First-principles data

Q: What does DFT-LDA give for tetragonal lanthanum lutetium titanium oxide (LaLuTi2O6) in I-42m?
A: The electronic DOS in a window of about ±0.2 eV centered on the Fermi energy is 0.580 states/eV per atom.

Task: estimate the DFT (PBE) result for monoclinic chromium iron boride (CrFeB8) in P2/m (ε_[100] = -1.5%, uniaxial) (remark: doubtful).
Answer: electronic DOS in a window of about ±0.2 eV centered on the Fermi energy 0.164 states/eV per atom

Task: estimate the PET-OMAD-S (machine-learned potential) result for trigonal Al5InN3As3 in P3m1.
Answer: formation energy per atom -0.44 eV per atom

Q: What does PBE+D3(BJ) give for tetragonal PdBi2 ((001) biaxial strain, ε∥ = +2.4%, ε⊥ = 0)?
A: The lowest optical phonon frequency at Γ (imaginary shown as negative) is 39.39 cm⁻¹.